Computed values

a-Si3N4 surface bearing 4.3 NH2 groups and 4.3 NH groups per nm², tetrakis(dimethylamido)hafnium adsorbed on a full inhibitor layer of CF3COOH (bound by CF3COOH + NH2* → C2O2F3* + NH3; 3.4 per nm²), less one molecule per cell,, 1.16 nm² cell; ωB97M-V//r2SCAN+rVV10 (remark: not checked against measurements; one patch of a glass that a learned potential made; the slab has a lower form); molecular E_ads, negative for exothermic adsorption: -0.86 eV
non-crystalline InGaZnO4 formed by cooling at 270 kelvin per picosecond, O atom (bonded to 2 Ga and 1 Zn; 3.87 Å from the defect) at an O vacancy (charge 0; the missing O was bonded to 2 In and 1 Zn; nearest metals Zn at 1.7 Å, In at 1.8 Å, In at 2.3 Å, Ga at 3.2 Å and Ga at 3.2 Å); r2SCAN (remark: not checked against measurements; a learned potential made the glass; with the core hole its sign may differ); initial-state contribution to the O 1s binding energy shift from the average over O atoms in the defect-free film: 0.31 eV; initial-state O 1s core-level binding energy shift relative to the same atom in the defect-free structure: -0.07 eV
removal of one chlorine atom from an isolated TiCl3(OH) molecule to leave TiCl2(OH); r2SCAN-D4//ωB97X-D3(BJ) (remark: not checked against measurements); energy required to break the bond at T = 0 K: 4.23 eV
RuAl (Pm-3m, #221), in uniaxial strain normal to (110), lateral lattice held; r2SCAN (remark: run without spin, though a magnetic state lies lower at the highest stress; past the first instability in r2SCAN); length of the most stretched Ru–Al bond at 18% tensile strain: 2.900 Å; length of the most stretched Ru–Al bond at 21% tensile strain: 2.954 Å; length of the most stretched Ru–Al bond at 24% tensile strain: 3.009 Å; length of the most stretched Ru–Al bond at 27% tensile strain: 3.064 Å; length of the most stretched Ru–Al bond at 30% tensile strain: 3.119 Å; length of the most stretched Ru–Al bond at 33% tensile strain: 3.175 Å
antipolar orthorhombic Hf0.5Zr0.5O2 (Pbca) with 3.12% of the cations replaced by Gd and 1.56% of the anions by F, stress-free, one quasi-random Zr16Hf15GdO63F cell; LDA (remark: not checked against measurements); energy relative to the polar o-phase (Pca2_1): -14.1 meV per formula unit
Cl at N's lattice site in an m-ZrO2(010) stack between TiN(001) electrodes, excess O 5.5 nm⁻², in the electrode's outer plane at interface 1, at a site bonded to 5 Ti, 9.2×10¹³ per cm²; HSE06 (remark: one site in one model); Bader charge of the Cl atom: -0.76 e
OH-terminated amorphous SiO2 (4.1 OH nm⁻²), C atom (in C2H8NSi; bonded to 3 H and N; one of 2 alike) of the adsorbed product of the step O-SiH(NMe2)2* → O-SiH2(NMe2)* + MeN=CH2 (earlier: SiH(NMe2)3 binds at O-H and loses NMe2 as HNMe2), coverage 0.69 per nm²; r2SCAN ΔSCF on r2SCAN+rVV10 geometries (remark: not checked against measurements; one small patch, and a learned potential made the glass; the surface is metastable, as it has a lower form; the product may have lower forms); C 1s core-level shift relative to C bonded to 3 H and N in gas-phase SiH(NMe2)3: 0.30 eV; C 1s core-level shift in the initial-state approximation, referenced to C bonded to 3 H and N in gaseous HSi(NMe2)3: 0.97 eV; final-state (screening) part of the C 1s shift (relative to C bonded to 3 H and N in gaseous SiH(NMe2)3): -0.67 eV
the aqueous reaction Si(NH2)3(NHCH3) + H3PO4 → CH3(NH2) + Si(NH2)3(OP(O)(OH)2), undissociated molecules at 1 mol/L in pure water, no explicit solvent; r2SCAN-D4/SMD//B3LYP-D4 (remark: checked against only a few measurements); ΔG of reaction (25 °C): -97.1 kJ/mol
amorphous indium gallium zinc oxide with an atomic ratio of In:Ga:Zn = 2:1:3, O atom (bonded to 1 In, 1 Ga and 1 Zn at 1.86 to 2.17 Å), defect-free, quenched sample 1; HSE06 on r2SCAN geometries (remark: such values missed their lab check; a learned potential made the glass); C_Q(¹⁷O): 2.97 MHz
clean Mo(110), ordered monolayer of the thiol C11H24S (R-SH → RS* + ½ H2, R = undecyl), 4.77 molecules per nm², 1 per cell; rev-vdW-DF2; no. of gauche bonds in tails: 0 per cell; average number of bonds formed with the substrate: 4 per molecule; mean S_ads–Mo_surf bond length: 2.58 Å
substrate-free HfO2 film 8 cation layers thick, cut parallel to the (-101) plane of the monoclinic P21/c crystal, at -3% biaxial strain, bare; r2SCAN+rVV10 (remark: not checked against measurements); bulk stress σ_xx at the same strain (x along the 5.03 Å in-plane cell edge, tension positive): -8.79 GPa; σ_22 for bulk material strained to match the film (axis 2 in-plane and perpendicular to the 5.03 Å cell edge, tension positive): -12.13 GPa; magnitude of the in-plane shearing stress parallel to the cell's 5.03 Å side in a bulk crystal under identical strain: 0.05 GPa; in-plane surface stress τ in the direction of the 5.03 Å cell vector (positive in tension): 1.30 N/m; τ_⊥ (surface stress normal to the 5.03 Å cell edge, tension positive): 6.34 N/m; abs. shear surface stress (along the 5.03 Å cell axis): 0.01 N/m
isolated slab with 6 metal-atom layers built from bulk P42/nmc Hf0.5Zr0.5O2 in the (001) orientation, indexed on a 3.6 × 3.6 × 5.2 Å cell, Hf and Zr in alternate planes, with 2 H2O taken up on each face per 26 Å² cell; LDA on r2SCAN+rVV10 geometries (remark: not checked against measurements; it may have no barrier to the lower form; sensitive to the arrangement of H; only metastable); magnitude of the vacuum potential step across the slab: 0.00 eV
amorphous AlF3, reaction Al* + F* + Hacac(g) → Al(acac)* + HF(g) at a top Al atom (originally bonded to 5 F), 1.39 nm² cell; ωB97M-V//r2SCAN+rVV10 (remark: not checked against measurements; one site of one small amorphous model); reaction energy of ligand uptake: -0.57 eV
aqueous reaction with reactants HF and Si(NH2)3(SiH3) and products SiF(NH2)3 and SiH4, undissociated molecules at 1 mol/L in pure water, no explicit solvent; r2SCAN-D4/SMD//B3LYP-D4 (remark: checked against only a few measurements; the continuum hydrates HF too weakly); ΔG of reaction (25 °C): -168.6 kJ/mol
the gas-phase dissociative electron attachment e⁻ + AlF3(SMe2) → AlF2(SMe2)⁻ (as loosely held pieces) + F; B2GP-PLYP-D3(BJ)//ωB97X-D3(BJ) (remark: not checked against measurements); thermochemical threshold at 0 K: 5.68 eV
CH3CH_ad → CH2CH_ad + H_ad on IrSi (011) (Si-terminated, axes b < a < c); rev-vdW-DF2; C-H bond length in the transition state (breaking bond): 1.60 Å; ν‡ (magnitude of the imaginary frequency, fixed slab): 790 cm^-1; q_Bader(ads) at the TS: -0.66 e; ZPVE correction to the forward barrier height: -0.19 eV
aqueous conversion of [Cu(H3SiO4)(H2O)5]⁺ (octahedral, doublet, ligand bound by 1 O, protonated at O ×3) to [Cu(H3SiO4)(H2O)3]⁺ (square planar, doublet, ligand bound by 1 O, protonated at O ×3), balanced by liquid water; ligand, in any protonation state: silicate; ωB97M-V/SMD//B3LYP-D4 with no outer waters (remark: not checked against measurements); ΔG⦵ at 25 °C: 5.7 kJ/mol
cluster of 2 Ru atoms on a 4H-SiC(0001) surface whose top-layer Si atoms are each terminated by a single H, lowest form found, including any reaction with the surface; rev-vdW-DF2 (remark: the same calculation in r2SCAN+rVV10 missed its lab check; it reacts with the surface, and a lower structure may well be missing); binding energy per atom relative to isolated adatoms (positive = bound): 1.42 eV; energy per atom relative to the bulk metal: 2.47 eV; cluster binding energy per atom with respect to atoms in vacuum (> 0 if bound): 4.69 eV
Ru(0001)-(2×2) with 0.25 ML of O in hcp sites, C atom (bonded to 3 H and N; C-N 1.45 Å; one of 2 alike) of intact adsorbed SiMe2(NMe2)2, coverage 0.99 per nm²; r2SCAN ΔSCF on r2SCAN+rVV10 geometries (remark: its lab check passed, but had no case like this; the hole is probably overscreened in this small cell); C 1s core-electron binding energy (CEBE) from E_F on a scale anchored to one measured line: 285.63 eV
CH3C(CH3)NCCH* → CH3C(CH2)NCCH* + H* on Co/Si-terminated CoSi(100); RPBE//rev-vdW-DF2; forward activation barrier from the adsorbed reactant: 0.88 eV; TS energy vs. gas-phase reactant: -0.50 eV
CH3N* → CH2N* + H* on Al/Ni-terminated NiAl(110); optB88-vdW//rev-vdW-DF2 (remark: the same calculation in rev-vdW-DF2 missed its lab check); forward activation barrier from the adsorbed reactant: 1.06 eV
gas-phase ion-pair formation e⁻ + SiMe2(vinyl) → SiMe2⁺ + C2H3⁻ + e⁻; PBE0-D3(BJ)//ωB97X-D3(BJ) (remark: not checked against measurements); thermochemical threshold at 0 K: 10.30 eV
amorphous indium gallium zinc oxide (In:Ga:Zn = 3:1:2 in atomic ratio) with interstitial fluorine, at a site where it rests at charge -1 as a fluoride ion, with F bonded to Ga at 2.22 Å, In at 2.28 Å, In at 2.44 Å, Fermi level at the conduction band minimum, against ½F2; HISS (remark: a learned potential made the glass; not checked against measurements; one site in one model; includes a lasting rearrangement of the glass); charged-state formation energy (q = -1): -3.89 eV
gas-phase dissociative ionization e⁻ + AlCl(NHtBu) → AlCl⁺ + NHtBu + 2 e⁻; r2SCAN-D4//ωB97X-D3(BJ) (remark: not checked against measurements); thermochemical threshold at 0 K: 11.35 eV